First-principles data

With harmonic transition-state theory on rev-vdW-DF2, we obtain for the decomposition of adsorbed Si₃H₈ to adsorbed SiH₃SiH₂SiH₂ and adsorbed H on silicon-terminated C54 TiSi₂(111) with 10.3 preadsorbed chlorine atoms per square nanometer (1.36 nm² cell) (remark: this method missed its lab check on clean surfaces' barriers; the surface itself rearranges; the layer rearranges into a lower form than its reference; an adsorbed state may be short-lived; the layer has a lower arrangement that the search missed; counts from the reactant's rearranged layer; the top may be too high, as its layer is in a higher form than the reactant's; may include a further rebuilding of the surface) a common logarithm of the rate constant of the back reaction in s⁻¹ per site, at 300 °C and unit coverages of -0.7.

Calculations on the reaction Ru(PF3)3* → Ru(PF3)2* + PF3* on Al-terminated RuAl(100) with harmonic transition-state theory on rev-vdW-DF2 (remark: this method missed its lab check on barriers; an adsorbate has partly split; the barrier may be too low, as DFT didn't follow the whole path) yield a common logarithm of the rate constant of the back reaction in s⁻¹ per site, at 300 °C and unit coverages of 0.2.

With harmonic transition-state theory on rev-vdW-DF2, we obtain for the elementary step SiI₃N(C(CH₃)(NCH(CH₃)₂))(CH(CH₃)₂)* → SiI₂N(C(CH₃)(NCH(CH₃)₂))(CH(CH₃)₂)* + I* over CoSi₂(111) with Si termination (remark: this method missed its lab check on barriers) a common logarithm of the rate constant of the back reaction in s⁻¹ per site, at 300 °C and unit coverages of -7.2 and a log10 of the reactive sticking coefficient at 300 °C of -5.2.

With harmonic transition-state theory on optB88-vdW//rev-vdW-DF2, we obtain for the elementary step HF(ads) + O(ads) → OH(ads) + F(ads) on Mo(111) (remark: the same calculation in rev-vdW-DF2 missed its lab check on barriers; a lower minimum than the products' lies just after the saddle) a common logarithm of the rate constant of the back reaction in s⁻¹ per site, at 300 °C and unit coverages of 2.9.

With harmonic transition-state theory on optB88-vdW//rev-vdW-DF2, we obtain for the elementary step MoO₂I* → MoO₂* + I* on Si-terminated MoSi₂(101̄1) (hexagonal phase) (remark: the same calculation in rev-vdW-DF2 missed its lab check on barriers; the surface itself rearranges; the barrier may be too low, as DFT didn't follow the whole path) a common logarithm of the rate constant of the back reaction in s⁻¹ per site, at 300 °C and unit coverages of 4.4.

Calculations on the reaction Hhfac* → hfac* + H* on Cu(111) (Hhfac: hexafluoroacetylacetone (enol), hfac: hexafluoroacetylacetonate) with harmonic transition-state theory on RPBE//rev-vdW-DF2 yield a common logarithm of the rate constant of the back reaction in s⁻¹ per site, at 300 °C and unit coverages of 7.7 and a log10 of the reactive sticking coefficient at 300 °C of -15.4.

With harmonic transition-state theory on RPBE//rev-vdW-DF2, we obtain for *SiHF₃ → *SiF₃ + *H over Ir(111) (remark: the path may rise further; it probably has a faster way to split; only an estimate, as no saddle converged) a common logarithm of the rate constant of the back reaction in s⁻¹ per site, at 300 °C and unit coverages of 2.2 and a log10 of the reactive sticking coefficient at 300 °C of -4.4.

With harmonic transition-state theory on r²SCAN+rVV10//rev-vdW-DF2, we obtain for TiBr₄* + AlCl₂* -> AlBrCl₂* + TiBr₃* on γ-TiAl(110) with Al termination (remark: the same calculation in rev-vdW-DF2 missed its lab check on barriers; the energy of spin polarization is rev-vdW-DF2's; the slab's lower magnetic state isn't used) a common logarithm of the rate constant of the back reaction in s⁻¹ per site, at 300 °C and unit coverages of 10.6.

Calculations on MoO₂(NH)Cl₂_ads + H_ads → MoO₂(NH)Cl_ads + HCl_ads on Mo₂N(001) (β phase, Mo/N-terminated) with harmonic transition-state theory on RPBE//rev-vdW-DF2 (remark: the program warned about an electronic state; only an estimate, as no saddle converged) yield a common logarithm of the rate constant of the back reaction in s⁻¹ per site, at 300 °C and unit coverages of 4.4.

With harmonic transition-state theory on RPBE//rev-vdW-DF2, we obtain for the fragmentation of surface-bound Al(iPr-amd)I2 into AlI₂ and iPr-amd adsorbates on the (110) face of CoAl (Al/Co-terminated) (iPr-amd: N,N'-diisopropylacetamidinate) (remark: a bond is so stretched that an adsorbate may be little more than its pieces; only an estimate, as no saddle converged; further bonds break past the saddle) a common logarithm of the rate constant of the back reaction in s⁻¹ per site, at 300 °C and unit coverages of -7.7.

Calculations on the bond scission of adsorbed SiI₂N(CH₃)₂ that gives N(CH₃)₂* and SiI₂* on the Si-terminated (101̄2) surface of NbSi₂ with harmonic transition-state theory on rev-vdW-DF2 (remark: this method missed its lab check on barriers; the surface itself rearranges) yield a common logarithm of the rate constant of the back reaction in s⁻¹ per site, at 300 °C and unit coverages of 6.9.

With harmonic transition-state theory on r²SCAN+rVV10//rev-vdW-DF2, we obtain for the reaction H2* → 2 H* on Ru(0001) precovered with 1.9 dmpd per nm² (1.59 nm² cell, dmpd: 2,4-dimethylpentadienyl) (remark: the same calculation in rev-vdW-DF2 missed its lab check on clean surfaces' barriers) a common logarithm of the rate constant of the back reaction in s⁻¹ per site, at 300 °C and unit coverages of 6.8 and a base-10 logarithm of the reaction probability per incident gas molecule at 300 °C, if not blocked by the layer of 0.0.